First-principles data

With LC-ωPBE, we obtain for a near-interface Ge dangling bond with two Si and one Ge back-bonds at SiO₂ on strain-relaxed Si₀.₇₅Ge₀.₂₅(001) (1.4 Å into the Si0.75Ge0.25 from interface 1, total charge 0, reaction: Ge• + H2O → Ge-OH + H) (remark: one path at one site in one model; the bonds that change differ from those named; the released atom ends up bonded, not free; not checked against measurements) an energy of the reaction-path starting point relative to the neutral dangling bond and H₂O at infinite separation of 0.29 eV. Calculations on a Si dangling bond (backed by three Si) near the interface of SiO2 on Si(001) (model 3) (0.8 Å into the Si from interface 2, total charge 0, reaction: Si• + H2O → Si-OH + H) with HISS (remark: one path at one site in one model; the bonds that change differ from those named; the released atom ends up bonded, not free; the reactants have a lower arrangement; not checked against measurements) yield an energy of the reaction-path starting point relative to the neutral dangling bond and H₂O at infinite separation of 0.14 eV.